Calculated properties

SiF4 adsorbed on the clean m-ZrO2(-111) surface (molecular adsorption, coverage 0.75 nm⁻²) was studied in r2SCAN+rVV10 (remark: at best metastable, as a reacted form is lower in r2SCAN+rVV10), where its shortest bond from adsorbate F to surface Zr equals 2.22 angstrom, its shortest bond from adsorbate Si to surface O equals 1.64 angstrom and its largest change in d(Si–F) from the free to the adsorbed molecule equals 0.239 angstrom.

atomic fluorine adsorbate on unpassivated ZrN(100) (areal density of adsorbates: 0.73 nm⁻²) was studied in RPBE (remark: the program warned about an electronic state), where its shortest bond from adsorbate F to surface Zr equals 1.99 angstrom.